Cr4ZnCuS8 (I-4m2), neutral Cr vacancy, simulation box of 28 atoms by PBEsol -> density of electronic states g(E) within roughly 0.4 eV on either side of the Fermi level 0.425 states/eV per atom, spin polarisation near the Fermi level 77.95 %, total spin magnetic moment of the cell 16.05 Bohr magnetons, largest single-site spin moment (m_max) 2.590 Bohr magnetons